NiFe3 [Immm], at 2 gigapascals by PBEsol+DMFT → largest long-lived d-shell local moment in the paramagnetic state 1.905 μB, largest equal-time local magnetic moment of any d shell 2.408 μB
CoAu5 [P4/mmm] by PBEsol+DMFT → largest long-lived d-shell local moment in the paramagnetic state 1.799 μB, largest equal-time local magnetic moment of any d shell 1.948 μB
Ni2Co [C2/m], -3% strain along the [010] axis, no transverse cell relaxation by PBEsol+DMFT → largest long-lived d-shell local moment in the paramagnetic state 0.977 μB, largest equal-time local magnetic moment of any d shell 1.653 μB, quasiparticle mass renormalization 2.276
Hg2Mn2SeTe3 [P3m1] by PBEsol+DMFT → largest long-lived d-shell local moment in the paramagnetic state 4.375 μB, largest equal-time local magnetic moment of any d shell 4.424 μB